First-principles data

HSE gives the Pb7S5Se2 (1 0 0) surface [P-1] (8.2-Å-thick slab) an average nearest-neighbor distance of 2.734 Å, a slab thickness d between the centres of the outermost atoms of 7.623 Å and a smallest interatomic separation of 2.611 Å. HSE predicts that the (010) surface of Ta11Nb [Cmmm] (13.9 Å film) has a density of states N(E) averaged over approximately E_F ± 0.2 eV of 1.008 states/eV per atom. GGA-PBEsol gives a sheet of WSTe [P63mc] (1 layer) (remark: doubtful) an E_vac − E_VBM of 4.40 eV. GGA-PBEsol predicts that a neutral Sn-on-Bi antisite in InSnBi [P3m1] (27-atom cell, from the pure elements) has a formation energy of -0.09 eV.